[rev-vdW-DF2//r2SCAN+rVV10] aniline adsorbed on Si(100)-(2×1), with one OH and one H on each dimer, and every OH on the same side of the row, undissociated, 0.85 molecules/nm² (remark: not checked against measurements): electronic adsorption energy ΔE_ads, exothermic negative = -0.76 eV
[RPBE-D3//r2SCAN+rVV10] Hf(OEt)4 adsorbed on amorphous SiO2 with 2.1 OSiMe3 and 2.1 OH per nm², undissociated, 0.69 molecules/nm² (remark: not checked against measurements; one small patch, and a learned potential made the glass; counts from the monomer, though the vapour can be largely dimers; the surface is metastable, as it has a lower form): electronic adsorption energy ΔE_ads, exothermic negative = -1.07 eV
[rev-vdW-DF2] Mo(C6H6)2 adsorbed on C6H6-precovered Mo(110) with 1.7 C6H6 per nm², periodic surface cell of 1.75 square nanometres (remark: this method missed its lab check on clean surfaces): adsorbate binding energy (negative = attractive) = -1.54 eV, ΔΔE_ads vs. clean surface (positive = weaker binding) = 0.49 eV
[RPA@PBEsol//r2SCAN+rVV10] AlMe2Cl adsorbed on hydroxylated monoclinic ZrO2(-111), with 4.5 bridging OH per nm², undissociated, 0.75 molecules/nm² (remark: not checked against measurements; partly dissociated, with a bond stretched by over 18%; counts from the monomer, though the vapour can be largely dimers; a bond of the surface opens): electronic adsorption energy ΔE_ads, exothermic negative = -2.50 eV
[optB88-vdW//rev-vdW-DF2] atomic I adsorbed on Si/Ti-terminated C54-TiSi2(131) (axes a < b < c) (remark: the same calculation in rev-vdW-DF2 missed its lab check): adsorbate binding energy (negative = attractive) = -3.24 eV, formation energy relative to HI(g) and H2(g) = -2.16 eV
[rev-vdW-DF2//r2SCAN+rVV10] Al(CH3)3 adsorbed on the bare AlN(10-10) surface, undissociated, 1.08 molecules/nm² (remark: not checked against measurements; counts from the monomer, though the vapour can be largely dimers; at best metastable, as a reacted form is lower in r2SCAN+rVV10): electronic adsorption energy ΔE_ads, exothermic negative = -2.71 eV
[ωB97M-V//r2SCAN+rVV10] Ta(NtBu)(NEt2)3 adsorbed on amorphous HfO2 with 6.7 OH per nm², undissociated, 0.42 molecules/nm² (remark: not checked against measurements; one small patch, and a learned potential made the glass; at best metastable, as a reacted form is lower in r2SCAN+rVV10): electronic adsorption energy ΔE_ads, exothermic negative = -1.59 eV
[RPBE-D3//r2SCAN+rVV10] SiH2(NHtBu)2 adsorbed on amorphous Al2O3 with 7.2 F per nm², undissociated, 0.45 molecules/nm² (remark: not checked against measurements; one small patch, and a learned potential made the glass; the surface is metastable, as it has a lower form; a bond of the surface opens): electronic adsorption energy ΔE_ads, exothermic negative = -1.98 eV
[HSE06-D3//r2SCAN+rVV10] CF4 on beta-Si3N4 (0001) having 6.0 NH2/nm² plus 6.0 NH/nm², undissociated, 0.67 molecules/nm² (remark: not checked against measurements): electronic adsorption energy ΔE_ads, exothermic negative = -0.14 eV
[RPBE//rev-vdW-DF2] Hdmap adsorbed on Ni(111), Hdmap: 1-dimethylamino-2-propanol (remark: the same calculation in rev-vdW-DF2 missed its lab check): adsorbate binding energy (negative = attractive) = 0.40 eV, formation energy ΔE_f with respect to gaseous CH4, H2O, NH3 and H2 = 6.03 eV
[RPBE//rev-vdW-DF2] adsorbed SiCl3F on the Si-terminated (011) facet of PtSi (axes chosen so that b < a < c) (remark: the same calculation in rev-vdW-DF2 missed its lab check): adsorbate binding energy (negative = attractive) = 0.23 eV, formation energy ΔE_f with respect to gaseous HF, SiH4, HCl and H2 = -2.98 eV
[r2SCAN+rVV10] SiCl4 on an amorphous Si2N2O substrate functionalized with NH2 (1.7/nm²), OH (3.4/nm²) and NH (3.4/nm²), undissociated, 0.85 molecules/nm² (remark: not checked against measurements; one small patch, and a learned potential made the glass; the surface is metastable, as it has a lower form): electronic adsorption energy ΔE_ads, exothermic negative = -0.44 eV
[rev-vdW-DF2//r2SCAN+rVV10] pyridine adsorbed on Ge(100)-(2×1), with one H on each dimer atom, undissociated, 0.78 molecules/nm² (remark: not checked against measurements): electronic adsorption energy ΔE_ads, exothermic negative = -0.26 eV
[optB88-vdW//rev-vdW-DF2] Al(Me-amd)(CH3)2 adsorbed on Ru(0001), Me-amd: N,N'-dimethylacetamidinate (remark: the same calculation in rev-vdW-DF2 missed its lab check; a bond is so stretched that an adsorbate may be little more than its pieces; some starts fell apart, so it may be short-lived): adsorbate binding energy (negative = attractive) = -2.48 eV, formation energy referenced to solid Al and gas-phase CH4, NH3 and H2 = 1.81 eV
[RPBE-D3//r2SCAN+rVV10] clean Cu2O(111) with adsorbed HCOOH, undissociated, 0.81 molecules/nm² (remark: partly dissociated, with a bond stretched by over 18%): electronic adsorption energy ΔE_ads, exothermic negative = -1.33 eV
[HSE06-D3//r2SCAN+rVV10] InEt3 adsorbed on amorphous InGaZnO4 with 6.9 OH per nm², undissociated, 0.86 molecules/nm² (remark: not checked against measurements; one small patch, and a learned potential made the glass; the surface is metastable, as it has a lower form): electronic adsorption energy ΔE_ads, exothermic negative = -1.57 eV
[rev-vdW-DF2//r2SCAN+rVV10] GaMe3 adsorbed on bare bixbyite Y2O3(111), undissociated, 0.52 molecules/nm² (remark: not checked against measurements): electronic adsorption energy ΔE_ads, exothermic negative = -1.82 eV
[r2SCAN+rVV10] AlMe3 adsorbed on bare RuAl(110), coverage 1.00 per nm², intact (remark: this method missed its lab check; counts from the monomer, though the vapour can be largely dimers): electronic adsorption energy ΔE_ads, exothermic negative = -2.15 eV